Q: What does r2SCAN give for Cu2ZnSiSeS3 [Cm]?
A: The Cu a-axis RMS displacement at 298 K is 0.116 Å, the u_rms(Cu) along b at 298 K is 0.124 Å, the root mean square atomic displacement (Cu, ∥ c, 298 K) is 0.115 Å, the Zn a-axis RMS displacement at 298 K is 0.103 Å, the u_rms(Zn) along b at 298 K is 0.105 Å and the root mean square atomic displacement (Zn, ∥ c, 298 K) is 0.108 Å.

Task: estimate the r2SCAN result for Cu₂S₃SiTeZn [Cm, No. 8].
Answer: S a-axis RMS displacement at 298 K 0.091 Å, u_rms(S) along b at 298 K 0.091 Å and root mean square atomic displacement (S, ∥ c, 298 K) 0.088 Å